First-principles data

Task: estimate the PBEsol result for A-type O3Sc2.
Answer: energy relative to the R-3c structure 74.25 meV/atom

Q: What does rSCAN give for ferroelectric LiNbO3 (space group R3c) (remark: doubtful: it includes the strain energy of another functional's geometry)?
A: The energy relative to the R-3c structure is -32.62 meV/atom.